DFT results

* YbCd2 in P63/mmc: PBEsol density of states within about 0.4 eV of the Fermi energy 3.485 states/eV per atom
* Pd5ScSi in P4/mmm, tetragonal, neutral Sc vacancy, calculated in a cell of 28 atoms: PBEsol density of states within about 0.4 eV of the Fermi energy 0.447 states/eV per atom
* Ge3Sc5 in P6_3/mcm, hexagonal, Mo incorporated on the Sc sublattice (8-fold site), 1 out of 20: SOGGA11 density of states within about 0.4 eV of the Fermi energy 0.676 states/eV per atom
* L12 TiAl3 in Pm-3m, Re substituting for Al, 1 in 24: AM05 density of states within about 0.4 eV of the Fermi energy 0.498 states/eV per atom
* Pd3Au4AgSn8 in P-3m1, neutral Ag-on-Au antisite (next to 2 Pd and 6 Sn), 48-atom cell: optB88-vdW density of states within about 0.4 eV of the Fermi energy 0.381 states/eV per atom
* AlNTi2 in P6_3/mmc, hexagonal, Nb incorporated on the Ti sublattice, 1 out of 16: r²SCAN+SOC density of states within about 0.4 eV of the Fermi energy 0.414 states/eV per atom
* NiRhTa5V in Pmm2, orthorhombic: LAK density of states within about 0.4 eV of the Fermi energy 0.777 states/eV per atom
* Ca2Pt7CuP3 in I-4m2, neutral P vacancy (5-fold site), 26-atom cell: rev-vdW-DF2 (remark: doubtful: the cell's symmetry or starting geometry may have kept it from a lower structure) density of states within about 0.4 eV of the Fermi energy 0.537 states/eV per atom
* Ta3NbRu4 in P4/mmm, Ni substituting for Ru (site 1 of 4), 12.5% Ni: PBEsol density of states within about 0.4 eV of the Fermi energy 0.878 states/eV per atom
* S4Ta3 in P6_3/m, hexagonal, Cl incorporated on the S sublattice (6-fold site), 1 out of 16: GAM density of states within about 0.4 eV of the Fermi energy 0.339 states/eV per atom
* Ge4Sc3 in Cmcm, orthorhombic, neutral Ge-on-Sc antisite (8-fold site), calculated in a cell of 42 atoms: PBEsol density of states within about 0.4 eV of the Fermi energy 0.391 states/eV per atom
* C2InSiZr4 in P-6m2, hexagonal, neutral In vacancy, calculated in a cell of 32 atoms: SG4 density of states within about 0.4 eV of the Fermi energy 0.451 states/eV per atom
* BiHfZr in I4mm, tetragonal: r²SCAN+SOC density of states within about 0.4 eV of the Fermi energy 0.699 states/eV per atom
* Mg5Sc3 in I4/mmm, tetragonal, neutral Sc vacancy (14-fold site), calculated in a cell of 32 atoms: r2SCAN density of states within about 0.4 eV of the Fermi energy 0.787 states/eV per atom
* Pd5Ti3 in P4/mmm, tetragonal: AM05 density of states within about 0.4 eV of the Fermi energy 0.789 states/eV per atom
* CoPdAu2In in P3m1, Mg substituting for In, 1 in 6: r²SCAN+rVV10 density of states within about 0.4 eV of the Fermi energy 0.457 states/eV per atom, cell spin magnetic moment 0.040 Bohr magnetons, max. atomic spin moment ms 2.142 Bohr magnetons
* GaIr2Y5 in Fmmm, orthorhombic: r²SCAN+SOC density of states within about 0.4 eV of the Fermi energy 0.854 states/eV per atom
* Ag8Ca3Ga in Cm, monoclinic, neutral Ca vacancy (next to 12 Ag, 3 Ca and 1 Ga), calculated in a cell of 36 atoms: PBEsol density of states within about 0.4 eV of the Fermi energy 0.422 states/eV per atom
* Mn2FeGaN in P4/mmm: r2SCAN density of states within about 0.4 eV of the Fermi energy 0.777 states/eV per atom, spin polarization near EF -24.26 %, max. atomic spin moment ms 2.730 Bohr magnetons
* Al4Co2CuNi in P4mm, tetragonal, Ir incorporated on the Co sublattice (site 2 of 2), 1 out of 8: r2SCAN density of states within about 0.4 eV of the Fermi energy 0.309 states/eV per atom, spin polarization near EF 21.47 %, cell spin magnetic moment 2.321 Bohr magnetons, max. atomic spin moment ms 0.679 Bohr magnetons
* triclinic CuO4W, Ti incorporated on the Cu sublattice, 1 out of 4: HSE06 (remark: not the ground state) density of states within about 0.4 eV of the Fermi energy 0.011 states/eV per atom, cell spin magnetic moment 1 Bohr magnetons, max. atomic spin moment ms 0.791 Bohr magnetons
* Mo in Im-3m, Sr substituting for Mo, 3.12% Sr: PBEsol density of states within about 0.4 eV of the Fermi energy 0.622 states/eV per atom
* fluorite-type PtSn2: SCAN density of states within about 0.4 eV of the Fermi energy 0.340 states/eV per atom
* Sb2Ti6V in P-62m, hexagonal: r2SCAN density of states within about 0.4 eV of the Fermi energy 0.958 states/eV per atom
* Co2Hf2In5Zr2 in P2/m, monoclinic, neutral Co-on-Zr antisite, calculated in a cell of 33 atoms: HSE12 density of states within about 0.4 eV of the Fermi energy 0.321 states/eV per atom, spin polarization near EF 20.84 %, cell spin magnetic moment 9.268 Bohr magnetons, max. atomic spin moment ms 2.464 Bohr magnetons
* C7Ta4Zr3 in P1, triclinic: r²SCAN+SOC density of states within about 0.4 eV of the Fermi energy 0.259 states/eV per atom
* BaMg5Ga2 in Immm, neutral Ba vacancy, 32-atom cell: mTASK density of states within about 0.4 eV of the Fermi energy 0.362 states/eV per atom
* ZrRhNiIn in F-43m, neutral Rh vacancy, 32-atom cell: PBEsol density of states within about 0.4 eV of the Fermi energy 0.752 states/eV per atom
* CoRhTi4 in P4/mmm, tetragonal, neutral Rh vacancy, calculated in a cell of 24 atoms: HSE06 density of states within about 0.4 eV of the Fermi energy 0.534 states/eV per atom, spin polarization near EF 10.67 %, max. atomic spin moment ms 1.569 Bohr magnetons
* Ga4LaRhSi2 in P4/mmm, tetragonal: BEEF-vdW density of states within about 0.4 eV of the Fermi energy 0.381 states/eV per atom
* As4La2Ni3Ru in C222, orthorhombic: HSE06 density of states within about 0.4 eV of the Fermi energy 0.382 states/eV per atom
* α-C2SiTi3: r²SCAN+rVV10 density of states within about 0.4 eV of the Fermi energy 0.294 states/eV per atom